Computed values

* V5As3 (space group C2/c), substitutional phosphorus impurity at the arsenic site (next to 2 As and 8 V), 1 in 12: r2SCAN density of states within about 0.4 eV of the Fermi level 0.721 states/eV per atom
* NbMoPt2Al4 (space group Pmm2), neutral antisite niobium on the molybdenum sublattice, 32-atom cell: PBEsol (remark: doubtful: a reported test of magnetic order or of stability may not show what is said of it) density of states within about 0.4 eV of the Fermi level 0.595 states/eV per atom
* TaNiTe2 (space group Pmna), 2D sheet, 2 layers: rVV10 cleavage energy 0.49 J/m²
* HfZr2TaSe8 (space group C2/m), neutral Se vacancy (site 2 of 4), 24-atom cell: r2SCAN density of states within about 0.4 eV of the Fermi level 0.465 states/eV per atom
* Rh3CuAl2 (space group P4/mmm), substitutional gallium impurity at the aluminum site, 1 in 8: HSE12s density of states within about 0.4 eV of the Fermi level 0.321 states/eV per atom
* Fr2NiCl6 (space group Fm-3m), (110) surface, 3.6 Å film: HSE06 computed band gap 2.30 eV
* Pd3Au3Ag3In5Sn (space group R3): HSE06 volume 20.1 Å³ per atom
* CsNdHgSe3 (space group Cmcm), substitutional potassium impurity at the cesium site, 1 in 6: HSE06 net spin moment of the cell 18 μB, largest spin moment on one atom 3.030 μB
* Mg2C3 (space group Pnnm), Re substituting for Mg, 4.17% Re: HISS computed widest gap near the Fermi level 1.507 eV, computed gap between filled and empty levels 1.507 eV, net spin moment of the cell 1 μB, largest spin moment on one atom 0.449 μB
* CsVCl6 (space group C2/m): r2SCAN+SOC (remark: doubtful: it includes the strain energy of another functional's geometry) energy of formation -1.49 eV per atom
* ordered Sr0.5Ca0.5Si2 (space group P-3m1), substitutional scandium impurity at the calcium site, 1 in 4: PBEsol density of states within about 0.4 eV of the Fermi level 0.263 states/eV per atom
* BaPb3Ti2Nb2O12 (space group I4mm): PBEsol+DMFT largest lasting moment of a d shell in the paramagnet 0.155 μB, largest instantaneous moment of a d shell 1.449 μB, mass enhancement of the quasiparticles 1.236
* Pt2PdSe6 (space group P-31m): HSE06+D3(BJ) energy of formation -0.43 eV per atom
* Ir4Cu (space group I4/m): vdW-DF-cx density of states within about 0.2 eV of the Fermi level 0.870 states/eV per atom
* LaInAl (space group P-6m2), neutral antisite aluminum on the lanthanum sublattice, 36-atom cell: r2SCAN density of states within about 0.4 eV of the Fermi level 0.440 states/eV per atom
* Mn2Fe2Ni3 (space group I4mm), substitutional platinum impurity at the nickel site (next to 4 Fe, 4 Mn and 4 Ni), 16.7% Pt: PBEsol (remark: doubtful) density of states within about 0.4 eV of the Fermi level 1.203 states/eV per atom, spin polarisation near the Fermi level 10.70 %, net spin moment of the cell 10.02 μB, largest spin moment on one atom 2.512 μB
* MgY8S4 (space group C2/m): PBEsol (remark: doubtful: it relaxed to a cell whose proportions differ from the given one's by over 8%) density of states within about 0.4 eV of the Fermi level 0.771 states/eV per atom
* CrTiWN3 (space group P3m1), neutral W vacancy, 24-atom cell, from the pure elements: PBEsol defect formation energy 2.42 eV
* BaOsBiO6 (space group P312), neutral interstitial copper atom, 27-atom cell, from the pure elements: HSE06 (remark: doubtful: it includes the strain energy of another functional's geometry) defect formation energy 0.66 eV
* CaYPTe (space group R3m): MACE-MPA-0 (machine-learned potential) bulk modulus 52 GPa
* orthorhombic-II HfO2, substitutional gadolinium impurity at the hafnium site, 12.5% Gd: PBEsol+U (remark: doubtful) net spin moment of the cell 7.085 μB, largest spin moment on one atom 6.846 μB
* MnAsSe4, neutral manganese-site vacancy in a sheet, 36-atom cell, from the pure elements: PBEsol defect formation energy 3.82 eV
* AgSbS (space group Pnma): PET-MAD-S 1.6 (machine-learned potential) shear modulus (Hill average) 8.78 GPa, Young's modulus (Hill average) 24.64 GPa, Poisson's ratio (Hill average) 0.404, longitudinal speed of sound in a polycrystal 3.183 km/s, transverse speed of sound in a polycrystal 1.278 km/s, elastic Debye temperature 143.7 K
* Pd3Sb2 (space group Ibam), (010) surface, 21.7 Å film: r2SCAN density of states within about 0.2 eV of the Fermi level 0.379 states/eV per atom
* ordered GaAlSTe1.5Se0.5 (space group P1): PET-OMAD-S (machine-learned potential) shear modulus (Hill average) 17.79 GPa, Young's modulus (Hill average) 43.22 GPa, highest zone-centre vibration of the computed cell 456.0 cm⁻¹, energy of mixing from GaAlSSe2 and GaAlSTe2 in the Cc structure 8.702 meV/atom, Poisson's ratio (Hill average) 0.215, longitudinal speed of sound in a polycrystal 3.327 km/s
* CaLa4Au5(101) surface (space group P4/mmm), 10.8 Å film: mTASK density of states within about 0.2 eV of the Fermi level 0.587 states/eV per atom
* ordered Y2Se2.5Te0.5 (space group C2/m), neutral interstitial fluorine atom, 30-atom cell: r2SCAN largest shift of a host atom 0.622 Å
* ordered LiSrAs0.75P0.25 (space group Pm): PBEsol (remark: doubtful) static permittivity 19.2
* TiNbWAl(110) surface (space group P4mm), 4.6 Å film: HSE06 (remark: doubtful: it includes the strain energy of another functional's geometry) surface energy 2.45 J/m²
* Ge4SSe3 (space group Pc), neutral Ge vacancy (site 4 of 4), 32-atom cell: r2SCAN+rVV10 mean outward shift of the defect site's first shell of neighbours 0.036 Å, largest shift of a host atom 0.654 Å
* YNiZn11 (space group P-1): r2SCAN+rVV10 density of states within about 0.4 eV of the Fermi level 0.345 states/eV per atom
* HfIrCoAl(110) surface (space group F-43m), 8.7 Å film: HSE06 net moment 0.28 μB per atom